[r2SCAN+U] Mg2Mn2Ta2O9 (P-3c1), T/K = 600: frequency below which heat is carried in 100 nm grains (50%) = 66 cm-1, frequency below which heat is carried in 100 nm grains (90%) = 185 cm-1